Calculated properties

| crystal | symmetry | case | method | calculated band gap [eV] |
|---|---|---|---|---|
| Cs2SeS2 | Cmc21 | uniaxially strained by -3% along [001] | HSE06 | 2.23 |
| CaHgSn | P63/mmc | - | PBEsol | 0.00 |
| ordered TlRbTe0.5Se0.5 | C2/c | in the unit cell of Cs2Rb2TeSe | r2SCANh | 1.47 |
| PbMg5Se6 | C2/m | - | PBEsol | 1.57 |
| C4Se6 | P21/c | - | mBEEF | 1.42 |
| ordered AlP0.5Sb0.5 | I-42d | - | HSE06 | 1.81 |
| ordered ZnIn0.5Al1.5O4 | Cm | - | r2SCAN | 2.78 |
| Ag9Cu | C2/m | at 8 GPa | optPBE-vdW | 0.00 |